Simulation summary

## KNi$_3$(PO$_4$)(P$_2$O$_7$) (#14)
r²SCAN+U results
zz component of the K electric-field-gradient tensor in its principal axis system: 1.39 ×10²¹ V/m²
η of the EFG at K: 0.61
K NQCC (absolute value): 2.02 MHz
frequency of the uppermost K NQR line: 1.07 MHz

## AgInP$_2$Se$_6$ (#163)
r²SCAN+rVV10 results
occupation n_4p per Se atom: 4.4
DOS-weighted average of E − E$_{VBM}$ over occupied Se 4p states: -2.83 eV

## Al(SO4)F (C2/c)
r2SCAN results
B/G ratio: 1.75
longitudinal acoustic velocity: 7.24 km s⁻¹
shear-wave speed c$_s$: 4.12 km s⁻¹
average sound velocity: 4.58 km s⁻¹
Debye temp.: 614 K
minimum phonon thermal conductivity: 1.7 W/mK

## CaPdAu$_3$ (#63)
r2SCAN results
remark: elastically unstable
stiffness matrix element C$_{44}$: -36.4 GPa
stiffness matrix element C$_{55}$: 22.7 GPa
stiffness matrix element C$_{66}$: 27.6 GPa

## K$_2$(NH$_3$)H$_2$ (#8)
HSE06 results
theoretical direct band gap: 4.57 eV
theoretical E$_g$ (with SOC): 4.54 eV

## Y$_2$ScTe$_3$ (#71)
r²SCAN+rVV10 results
bare plasma frequency ω$_{pl}$: 4.78 eV
rms electron group velocity at E$_F$: 6.40 ×10⁵ m/s
ρλ: 14.4 ×10⁻¹⁶ Ω m²
lowest plasma frequency ω$_p$: 4.04 eV
ω$_p$,max: 5.36 eV
ρ × λ (best axis): 11.8 ×10⁻¹⁶ Ω m²

## Mg2MoPt9 (P4/mmm)
r2SCAN results
Mo 4d partial density of states at the Fermi level per eV per Mo atom: 1.08
Pt 5d partial density of states at the Fermi level per eV per Pt atom: 0.73

## K3Li2AuF9 (C2/m)
r²SCAN shifted to the HSE06 gap results
theoretical excess of the optical onset over the energy gap: 0.08 eV
direct absorption edge (α = 10 μm⁻¹): 2.56 eV
direct absorption coefficient at 589 nm: 2.2 per μm
maximum theoretical PV efficiency for a 0.5-micrometer-thick absorber (direct absorption only): 14.4 %